compound & space group & case & theory & result \\
\hline
MgVGe & P4/nmm & - & vdW-DF3-opt1 & average DOS within approximately ±0.2 eV of the Fermi level 0.533 states/eV per atom \\
intermetallic TiW & P4/nmm, No. 129 & - & DFT (LDA) & average DOS within approximately ±0.2 eV of the Fermi level 1.444 states/eV per atom; Fermi-surface average of v$_{F}$ 3.369 10⁵ m/s \\
intermetallic Co$_{5}$Al$_{4}$Sn & P4/mmm, No. 123 & - & DFT-PBEsol & average DOS within approximately ±0.2 eV of the Fermi level 0.513 states/eV per atom; Hill shear modulus 97.77 GPa; polycrystalline Young's modulus (Hill) 249.6 GPa; elastic tensor component C$_{11}$ 313.4 GPa; elastic tensor component C$_{12}$ 111.2 GPa; elastic tensor component C$_{13}$ 136.4 GPa \\
CGaTa$_{2}$ MAX phase & - & uniaxial [1$\bar{1}$00] strain of +1.2% & WC & average DOS within approximately ±0.2 eV of the Fermi level 0.391 states/eV per atom \\
chromium copper telluride CrCuTe$_{4}$ & P2/m, No. 10 & - & DFT-PBEsol & average DOS within approximately ±0.2 eV of the Fermi level 0.417 states/eV per atom; spin polarization ratio near the Fermi energy -27.04 %; maximum atom-resolved spin moment 2.665 μ_B \\
gallium(III) selenide (Ga$_{2}$Se$_{3}$) & R$\bar{3}$c, No. 167 & - & TM & average DOS within approximately ±0.2 eV of the Fermi level 0.075 states/eV per atom \\
intermetallic FeIn & P6/mmm, No. 191 & - & AM05 & average DOS within approximately ±0.2 eV of the Fermi level 0.737 states/eV per atom; spin polarization ratio near the Fermi energy -42.78 %; maximum atom-resolved spin moment 1.998 μ_B \\
intermetallic NiCdGa & Amm2, No. 38 & - & DFT (LDA) & average DOS within approximately ±0.2 eV of the Fermi level 0.422 states/eV per atom \\
C$_{2}$NTi$_{3}$ & P$\bar{3}$m1, No. 164 & - & DFT (r2SCAN) & average DOS within approximately ±0.2 eV of the Fermi level 0.219 states/eV per atom; Hill shear modulus 211.1 GPa; polycrystalline Young's modulus (Hill) 503.9 GPa; elastic tensor component C$_{11}$ 556.6 GPa; elastic tensor component C$_{12}$ 138.7 GPa; elastic tensor component C$_{13}$ 128.5 GPa \\
LaPtGa3 & I4mm & - & DFT (r2SCAN) & average DOS within approximately ±0.2 eV of the Fermi level 0.422 states/eV per atom; direction-averaged Drude plasma frequency 4.676 eV; ω$_{p}$ (basal plane) 4.882 eV; ħω_p,c 4.236 eV; orientation-averaged ρλ product 14.97 10⁻¹⁶ Ω m²; ρλ perpendicular to the c-axis 13.76 10⁻¹⁶ Ω m² \\
LuInOS & Cmme & - & AM05 & average DOS within approximately ±0.2 eV of the Fermi level 0.280 states/eV per atom \\
TaCoAl & Imma & - & DFT-PBEsol & average DOS within approximately ±0.2 eV of the Fermi level 1.164 states/eV per atom; Hill shear modulus 113.0 GPa; polycrystalline Young's modulus (Hill) 287.5 GPa; ν (Hill average) 0.272; longitudinal sound speed in the polycrystalline material 5.753 km/s; v$_{t}$ (polycrystal) 3.217 km/s \\